Simulation summary

Calculations on the gas-phase reaction ZnCl(StBu) → ZnCl + StBu with ωB97M(2)//PBE0-D3(BJ) (remark: not checked against measurements) yield a bond dissociation enthalpy at 298 K of 334.2 kJ/mol.
With optB88-vdW//rev-vdW-DF2, we obtain for cyclo[CH2CH2CH2CH2CH2CH2CH2CH2] adsorbed on Cu(111) (remark: the same calculation in rev-vdW-DF2 missed its lab check on binding energies) a harmonic free energy of adsorption at 10 Pa (200 °C) of 0.41 eV, a harmonic free energy of adsorption at 10 Pa (300 °C) of 0.66 eV and a harmonic free energy of adsorption at 10 Pa (400 °C) of 0.90 eV.
Calculations on a vacancy of C in 4H-SiC (space group P63mc) (on the quasi-cubic site of C, net spin 0 μB at charge +2 and 1 μB at charge +1) with HSE06 hybrid DFT (remark: such energies were too low in their lab check) yield a vertical emission energy if radiative (electron capture at charge +2) of 0.93 eV, a vertical photoionization energy (electron release from charge +1) of 2.10 eV, a vertical emission energy if radiative (hole capture at charge +1) of 1.04 eV and a vertical photoionization energy (hole release from charge +2) of 2.21 eV.
With transition-state theory on HSE06-D3(BJ)//r²SCAN+rVV10, we obtain for the etch step (*Si)SiCl3 + *Si-Cl → *Si-*Si + SiCl4(g), where the two that stay were already bonded before the step (SiCl4 leaving, with a neighbour's Cl; once the site has reacted with 2 HCl) on mono-Cl-terminated Si(100)-(2×1) (one Cl bonded to each dimer atom) (A = 1.18 nm² per surface cell) (remark: r2SCAN+rVV10 missed its lab check on barriers; includes the strain of a crowded layer) a log10 of the rate constant of crossing the barrier in s⁻¹ (25 °C) of -12.7, a log10 of the rate constant of crossing the barrier in s⁻¹ (250 °C) of -1.4 and a log10 of the rate constant of crossing the barrier in s⁻¹ (600 °C) of 4.6.
Calculations on I atom transfer from adsorbed SiBrI₂ to the Si-terminated NbSi₂(101̄2) surface, leaving SiBrI* with harmonic transition-state theory on RPBE//rev-vdW-DF2 yield a log10 of the forward rate constant in s⁻¹ (200 °C) of 11.5, a log10 of the forward rate constant in s⁻¹ (300 °C) of 11.7, a log10 of the forward rate constant in s⁻¹ (400 °C) of 11.8 and a log10 of the backward rate constant in s⁻¹ (300 °C, per site at unit coverages) of 7.5.
Calculations on the second intermediate in the aqueous cleavage of the Si-N bond of Si(NH2)2(OH)-NHSiH3 (a cluster model of silicon nitride) by water (3 further explicit waters, in pure water, associative path; at this point: adduct) with ωB97M-V/SMD//B3LYP-D4 yield a Si-N Wiberg bond order (bond to the leaving group) of 0.75, an intrinsic atomic orbital charge on the central Si of 1.77 e and an intrinsic atomic orbital charge on the leaving N of -1.18 e.
With r2SCAN meta-GGA, we obtain for an O atom (bonded to 2 In, 1 Ga and 1 Zn at 2.05 to 2.24 Å) in amorphous In-Ga-Zn-O (In:Ga:Zn = 2:2:1) (melt-quench model no. 2, without defects) (remark: such values missed their lab check; a learned potential made the glass) a quadrupole coupling C_Q of ¹⁷O of -3.22 MHz and a field-gradient asymmetry η of 0.76.
Calculations on the second intermediate in the aqueous cleavage of the Si-Si bond of Si(OH)2-Si on an edge of a ten-atom cage cut from silicon and capped with H, as on a (100) face (a cluster model of silicon) by OH⁻ (3 further explicit waters, etchant at 1 mol/L, associative path; at this point: with the bond broken and a new group on the center) with B3LYP-D4/C-PCM yield a Si-Si distance (bond to the leaving group) of 4.265 Å.